DFT results

Q: What does r²SCAN+D3(BJ)+SOC give for the (110) facet of GaIrTiMg (#216) (19.7 Å slab)?
A: The work function is 4.01 eV.

Q: What does DFT (PBEsol) give for Al2Ru3Cr (#65)?
A: The net magnetic moment is 0.13 μB per atom.